Computed values

| Crystal | Space group | Case | Functional | Remark | Result |
|---|---|---|---|---|---|
| intermetallic Mg₂RhAl₃ | R-3m | under 5 GPa pressure | HSE06 hybrid DFT | - | DOS near EF (about ±0.2 eV) 0.263 states/eV per atom |
| Cu5Ge | R32 | +1.5% uniaxial strain along [11-20] | r2SCAN meta-GGA | - | DOS near EF (about ±0.2 eV) 0.276 states/eV per atom; strain energy 1.049 meV atom⁻¹; uniaxial stress σ (positive in tension) 1.882 GPa |
| nickel silicide (Ni₇Si) | Fm-3m | uniaxially strained by +2.4% along [111], zero transverse strain | SOGGA | - | DOS near EF (about ±0.2 eV) 1.311 states/eV per atom; spin polarization near EF -61.53 %; largest atomic spin magnetic moment 0.541 Bohr magnetons; strain energy 7.255 meV atom⁻¹; uniaxial stress σ (positive in tension) 9.458 GPa |
| intermetallic VCo₃ | Pm-3m | - | TM | - | DOS near EF (about ±0.2 eV) 0.703 states/eV per atom; average Fermi velocity 2.946 10⁵ m/s |
| nickel thallium arsenide (Ni₅TlAs) | P4/mmm | - | LAK | - | DOS near EF (about ±0.2 eV) 0.253 states/eV per atom |
| intermetallic W₂Ru₅ | R-3m | under biaxial strain of -1.2% in the (0001) plane | r2SCAN meta-GGA | - | DOS near EF (about ±0.2 eV) 1.067 states/eV per atom; strain energy 8.411 meV atom⁻¹; average in-plane stress (σxx + σyy)/2 (tensile > 0) -8.091 GPa |
| intermetallic RuNi₃ | Pm-3m | - | OFR2 | - | DOS near EF (about ±0.2 eV) 1.754 states/eV per atom |
| Mn2NiGe | P4/mmm | - | PBEsol+SOC | - | DOS near EF (about ±0.2 eV) 0.914 states/eV per atom; largest atomic spin magnetic moment 2.275 Bohr magnetons; magnitude of the largest atomic orbital magnetic moment 0.016 Bohr magnetons |
| intermetallic Co₂Ag₂Ru₃ | Cm | - | HSEsol | doubtful: it relaxed to a cell whose proportions differ from the given one's by over 8% | DOS near EF (about ±0.2 eV) 0.479 states/eV per atom; spin polarization near EF -20.32 %; largest atomic spin magnetic moment 2.251 Bohr magnetons |
| scandium rhodium nickel germanide (Sc₃RhNi₂Ge₃) | Amm2 | - | AM05 | - | DOS near EF (about ±0.2 eV) 0.510 states/eV per atom |
| intermetallic Ta₅Mn₂ | C2/m | - | DFT (PBEsol) | - | DOS near EF (about ±0.2 eV) 0.576 states/eV per atom; G_Hill 79.66 GPa; modulus of elasticity (Hill average) 214.4 GPa; Hill-averaged Poisson ratio 0.345; speed of sound (longitudinal, polycrystalline) 4.670 km s⁻¹; shear sound speed (polycrystalline) 2.269 km s⁻¹ |
| intermetallic TiCoCu | I4mm | under biaxial strain of +0.8% in the (001) plane | r2SCAN meta-GGA | - | DOS near EF (about ±0.2 eV) 0.637 states/eV per atom; average Fermi velocity 2.575 10⁵ m/s; spin polarization near EF -47.12 %; largest atomic spin magnetic moment 1.283 Bohr magnetons; strain energy 1.207 meV atom⁻¹; average in-plane stress (σxx + σyy)/2 (tensile > 0) 1.981 GPa |
| zirconium indium nitride (Zr₆In₂N) | P4/mmm | +1% strain applied along the [110] axis | WC | - | DOS near EF (about ±0.2 eV) 1.021 states/eV per atom |
| intermetallic Fe₄PtPd₂Ni₃ | P4mm | - | BLYP | - | DOS near EF (about ±0.2 eV) 0.811 states/eV per atom; spin polarization near EF -50.72 %; largest atomic spin magnetic moment 2.759 Bohr magnetons |
| lanthanum palladium platinum germanide (LaPdPtGe₂) | I-4m2 | - | AM05 | - | DOS near EF (about ±0.2 eV) 0.618 states/eV per atom |
| RuCo2NiIrAl5 | Amm2 | - | r2SCAN meta-GGA | doubtful: the cells may be in different spin or electronic states, so their differences needn't come from the stated change | DOS near EF (about ±0.2 eV) 0.285 states/eV per atom |